Crystal & Symmetry & System & Functional & Remark & Result \\
\hline
Al$_{2}$ZnSeS$_{3}$ & P1 & n-type carriers & r²SCAN with spin–orbit coupling & - & maximum power factor per unit relaxation time (PF/τ) at 300 K 8.3 ×10¹⁰ W/(m K² s); maximum power factor per unit relaxation time (PF/τ) at 600 K 28 ×10¹⁰ W/(m K² s); maximum power factor per unit relaxation time (PF/τ) at 900 K 55 ×10¹⁰ W/(m K² s) \\
antiperovskite TlSm$_{3}$C & - & free holes & r²SCAN with spin–orbit coupling & The undoped crystal's own electrons and holes change the coefficient by 10 μV/K or more up to 10²⁰ per cm³ at 300 K, up to 10²¹ at 600 K and up to 10²¹ at 900 K, and the second set's often at heavier doping and lower temperature too. Those values hang on the overlap, and on giving electrons and holes the same relaxation time. r2SCAN can close a real gap. In the DFT code and without spin-orbit coupling, HSE06 gives these bands no gap & maximum power factor per unit relaxation time (PF/τ) at 300 K 10 ×10¹⁰ W/(m K² s); maximum power factor per unit relaxation time (PF/τ) at 600 K 25 ×10¹⁰ W/(m K² s); maximum power factor per unit relaxation time (PF/τ) at 900 K 25 ×10¹⁰ W/(m K² s) \\
InAl7N8 & Cm & electrons & HSE06 with spin–orbit coupling & - & maximum power factor per unit relaxation time (PF/τ) at 300 K 2.2 ×10¹⁰ W/(m K² s); maximum power factor per unit relaxation time (PF/τ) at 600 K 6.1 ×10¹⁰ W/(m K² s); maximum power factor per unit relaxation time (PF/τ) at 900 K 11 ×10¹⁰ W/(m K² s) \\
HgAg$_{2}$SiSe$_{4}$ & I-42m & n-type carriers & r²SCAN with spin–orbit coupling & The undoped crystal's own electrons and holes change the coefficient by 10 μV/K or more up to 10¹⁸ per cm³ at 600 K and up to 10¹⁹ at 900 K, and the second set's often at heavier doping and lower temperature too. Those values hang on the gap, and on giving electrons and holes the same relaxation time. r2SCAN usually makes a gap too narrow. HSE06 gives these bands a gap of 0.94 eV & maximum power factor per unit relaxation time (PF/τ) at 300 K 1.1 ×10¹⁰ W/(m K² s); maximum power factor per unit relaxation time (PF/τ) at 600 K 5.3 ×10¹⁰ W/(m K² s); maximum power factor per unit relaxation time (PF/τ) at 900 K 14 ×10¹⁰ W/(m K² s) \\
Au$_{2}$SrBa$_{4}$O$_{8}$ & I4/mmm & free holes & HSE06 with spin–orbit coupling & - & maximum power factor per unit relaxation time (PF/τ) at 300 K 10 ×10¹⁰ W/(m K² s); maximum power factor per unit relaxation time (PF/τ) at 600 K 23 ×10¹⁰ W/(m K² s); maximum power factor per unit relaxation time (PF/τ) at 900 K 29 ×10¹⁰ W/(m K² s) \\
AgLaBaS$_{3}$ & Cmcm & free holes & r²SCAN with spin–orbit coupling & - & maximum power factor per unit relaxation time (PF/τ) at 300 K 11 ×10¹⁰ W/(m K² s); maximum power factor per unit relaxation time (PF/τ) at 600 K 28 ×10¹⁰ W/(m K² s); maximum power factor per unit relaxation time (PF/τ) at 900 K 40 ×10¹⁰ W/(m K² s) \\
Sr3Sc2Bi4 & C2/m & electrons & r²SCAN with spin–orbit coupling & The undoped crystal's own electrons and holes change the coefficient by 10 μV/K or more up to 10¹⁹ per cm³ at 300 K, up to 10²⁰ at 600 K and up to 10²¹ at 900 K, and the second set's often at heavier doping and lower temperature too. Those values, of which some even have their sign reversed, hang on the gap, and on giving electrons and holes the same relaxation time. r2SCAN usually makes a gap too narrow. HSE06 gives these bands a gap of 0.49 eV & maximum power factor per unit relaxation time (PF/τ) at 300 K 8.9 ×10¹⁰ W/(m K² s); maximum power factor per unit relaxation time (PF/τ) at 600 K 11 ×10¹⁰ W/(m K² s); maximum power factor per unit relaxation time (PF/τ) at 900 K 11 ×10¹⁰ W/(m K² s) \\
orthorhombic AgTaO3 & Cmcm & electrons & HSE06 with spin–orbit coupling & - & maximum power factor per unit relaxation time (PF/τ) at 300 K 25 ×10¹⁰ W/(m K² s); maximum power factor per unit relaxation time (PF/τ) at 600 K 63 ×10¹⁰ W/(m K² s); maximum power factor per unit relaxation time (PF/τ) at 900 K 97 ×10¹⁰ W/(m K² s) \\
AlCuGeTe$_{4}$ & I-4 & free holes & r²SCAN with spin–orbit coupling & The undoped crystal's own electrons and holes change the coefficient by 10 μV/K or more up to 10¹⁸ per cm³ at 300 K, up to 10¹⁹ at 600 K and up to 10²⁰ at 900 K, and the second set's often at heavier doping and lower temperature too. Those values hang on the gap, and on giving electrons and holes the same relaxation time. r2SCAN usually makes a gap too narrow. HSE06 gives these bands a gap of 0.56 eV & maximum power factor per unit relaxation time (PF/τ) at 300 K 7.4 ×10¹⁰ W/(m K² s); maximum power factor per unit relaxation time (PF/τ) at 600 K 25 ×10¹⁰ W/(m K² s); maximum power factor per unit relaxation time (PF/τ) at 900 K 44 ×10¹⁰ W/(m K² s) \\
HfSnO4 & Cmmm & electrons & HSE06 with spin–orbit coupling & - & maximum power factor per unit relaxation time (PF/τ) at 300 K 2.5 ×10¹⁰ W/(m K² s); maximum power factor per unit relaxation time (PF/τ) at 600 K 6.9 ×10¹⁰ W/(m K² s); maximum power factor per unit relaxation time (PF/τ) at 900 K 12 ×10¹⁰ W/(m K² s) \\
magnesium zirconium trioxide & R3c & free holes & r²SCAN with spin–orbit coupling & The holes are so heavy that they may hop rather than move in bands, which the calculation assumes & maximum power factor per unit relaxation time (PF/τ) at 300 K 33 ×10¹⁰ W/(m K² s); maximum power factor per unit relaxation time (PF/τ) at 600 K 35 ×10¹⁰ W/(m K² s); maximum power factor per unit relaxation time (PF/τ) at 900 K 32 ×10¹⁰ W/(m K² s) \\
Ca$_{4}$O$_{3}$F$_{2}$ & C2/m & free holes & HSE06 with spin–orbit coupling & - & maximum power factor per unit relaxation time (PF/τ) at 300 K 13 ×10¹⁰ W/(m K² s); maximum power factor per unit relaxation time (PF/τ) at 600 K 26 ×10¹⁰ W/(m K² s); maximum power factor per unit relaxation time (PF/τ) at 900 K 31 ×10¹⁰ W/(m K² s) \\
Ag$_{2}$Ba$_{2}$AsP & P-6m2 & free holes & r²SCAN with spin–orbit coupling & The undoped crystal's own electrons and holes change the coefficient by 10 μV/K or more up to 10¹⁸ per cm³ at 600 K and up to 10¹⁹ at 900 K, and the second set's often at heavier doping and lower temperature too. Those values hang on the gap, and on giving electrons and holes the same relaxation time. r2SCAN usually makes a gap too narrow. HSE06 gives these bands a gap of 0.74 eV & maximum power factor per unit relaxation time (PF/τ) at 300 K 5.2 ×10¹⁰ W/(m K² s); maximum power factor per unit relaxation time (PF/τ) at 600 K 15 ×10¹⁰ W/(m K² s); maximum power factor per unit relaxation time (PF/τ) at 900 K 24 ×10¹⁰ W/(m K² s) \\
LiNbO3-type zinc metagermanate & - & n-type carriers & HSE06 with spin–orbit coupling & - & maximum power factor per unit relaxation time (PF/τ) at 300 K 2.1 ×10¹⁰ W/(m K² s); maximum power factor per unit relaxation time (PF/τ) at 600 K 5.9 ×10¹⁰ W/(m K² s); maximum power factor per unit relaxation time (PF/τ) at 900 K 11 ×10¹⁰ W/(m K² s) \\
Na2SrP4O12 & P4/nbm & electrons & HSE06 with spin–orbit coupling & - & maximum power factor per unit relaxation time (PF/τ) at 300 K 3.0 ×10¹⁰ W/(m K² s); maximum power factor per unit relaxation time (PF/τ) at 600 K 8.2 ×10¹⁰ W/(m K² s); maximum power factor per unit relaxation time (PF/τ) at 900 K 16 ×10¹⁰ W/(m K² s) \\
CuBaSeF & P4/nmm & n-type carriers & HSE06 with spin–orbit coupling & - & largest ratio of power factor to scattering time at 600 K with a thermopower of at least 100 μV/K in magnitude 11 ×10¹⁰ W/(m K² s); largest ratio of power factor to scattering time at 900 K with a thermopower of at least 100 μV/K in magnitude 23 ×10¹⁰ W/(m K² s) \\
ZrNiGe & Pnma & electrons & r²SCAN with spin–orbit coupling & The undoped crystal's own electrons and holes change the coefficient by 10 μV/K or more up to 10²¹ per cm³ at 300 K, up to 10²¹ at 600 K and up to 10²¹ at 900 K, and the second set's often at heavier doping and lower temperature too. Those values hang on the overlap, and on giving electrons and holes the same relaxation time. HSE06 gives these bands no gap & maximum power factor per unit relaxation time (PF/τ) at 300 K 15 ×10¹⁰ W/(m K² s); maximum power factor per unit relaxation time (PF/τ) at 600 K 31 ×10¹⁰ W/(m K² s); maximum power factor per unit relaxation time (PF/τ) at 900 K 33 ×10¹⁰ W/(m K² s) \\
Na2PtS2 & Cmc21 & holes & HSE06 with spin–orbit coupling & - & maximum power factor per unit relaxation time (PF/τ) at 300 K 32 ×10¹⁰ W/(m K² s); maximum power factor per unit relaxation time (PF/τ) at 600 K 61 ×10¹⁰ W/(m K² s); maximum power factor per unit relaxation time (PF/τ) at 900 K 76 ×10¹⁰ W/(m K² s) \\
La2O3 & R-3c & electrons & HSE06 with spin–orbit coupling & - & maximum power factor per unit relaxation time (PF/τ) at 300 K 4.7 ×10¹⁰ W/(m K² s); maximum power factor per unit relaxation time (PF/τ) at 600 K 15 ×10¹⁰ W/(m K² s); maximum power factor per unit relaxation time (PF/τ) at 900 K 30 ×10¹⁰ W/(m K² s) \\
SrSiO3 & Pm-3m & holes & HSE06 with spin–orbit coupling & - & maximum power factor per unit relaxation time (PF/τ) at 300 K 29 ×10¹⁰ W/(m K² s); maximum power factor per unit relaxation time (PF/τ) at 600 K 67 ×10¹⁰ W/(m K² s); maximum power factor per unit relaxation time (PF/τ) at 900 K 94 ×10¹⁰ W/(m K² s) \\
o-phosphorus(V) oxide & - & n-type carriers & HSE06 with spin–orbit coupling & - & maximum power factor per unit relaxation time (PF/τ) at 300 K 3.1 ×10¹⁰ W/(m K² s); maximum power factor per unit relaxation time (PF/τ) at 600 K 8.6 ×10¹⁰ W/(m K² s); maximum power factor per unit relaxation time (PF/τ) at 900 K 16 ×10¹⁰ W/(m K² s) \\
perovskite potassium magnesium trifluoride & - & free holes & r²SCAN with spin–orbit coupling & - & maximum power factor per unit relaxation time (PF/τ) at 300 K 33 ×10¹⁰ W/(m K² s); maximum power factor per unit relaxation time (PF/τ) at 600 K 51 ×10¹⁰ W/(m K² s); maximum power factor per unit relaxation time (PF/τ) at 900 K 61 ×10¹⁰ W/(m K² s) \\
beta-trilithium arsenate & - & free holes & HSE06 with spin–orbit coupling & - & maximum power factor per unit relaxation time (PF/τ) at 300 K 11 ×10¹⁰ W/(m K² s); maximum power factor per unit relaxation time (PF/τ) at 600 K 16 ×10¹⁰ W/(m K² s); maximum power factor per unit relaxation time (PF/τ) at 900 K 16 ×10¹⁰ W/(m K² s) \\
perovskite calcium metaplumbate & - & n-type carriers & r²SCAN with spin–orbit coupling & - & maximum power factor per unit relaxation time (PF/τ) at 300 K 2.8 ×10¹⁰ W/(m K² s); maximum power factor per unit relaxation time (PF/τ) at 600 K 7.8 ×10¹⁰ W/(m K² s); maximum power factor per unit relaxation time (PF/τ) at 900 K 14 ×10¹⁰ W/(m K² s) \\